First-principles data

| Formula | Case | Method | Remark | Isotropic HFCC of ²⁹Si [MHz] | ²⁹Si dipolar hyperfine coupling T (A∥ = a_iso + 2T) [MHz] |
|---|---|---|---|---|---|
| Si (elemental silicon) | substitutional Zn impurity (Zn(Si)), charge 0, spin 1, about C3v symmetry, nucleus: Si with 4 Si at 2.35 to 2.36 Å, 6.01 Å from the atom with the most spin, mean of 3 alike | DD-PBE0 on HSE06 geometries | the ground state is unsure; sensitive to the k-mesh; the isotropic part lacks core polarization | -3.28 | -1.62 |